First-principles data

Y-doped wurtzite Al<sub>0.75</sub>Sc<sub>0.25</sub>N with Y on 8.33% of cation sites, (0001) film at +1% biaxial strain, one quasi-random Al32Sc12Y4N48 cell by r2SCAN+rVV10 => volume/cation 23.69 Å³, ratio of the c to the a lattice parameter 1.499, mean u parameter 0.4008, in-plane film stress, averaged over the two in-plane directions (tensile > 0) 2.8 GPa
cerium-doped Hf<sub>0.5</sub>Zr<sub>0.5</sub>O<sub>2</sub>, antipolar orthorhombic phase (Pbca), dopant concentration 6.25% of cation sites, clamped to the polar phase's (001) plane at 0% biaxial strain, in its own lowest orientation, one quasi-random Hf15Zr15Ce2O64 cell by r2SCAN+rVV10 => volume/cation 33.68 Å³, in-plane film stress, averaged over the two in-plane directions (tensile > 0) -0.5 GPa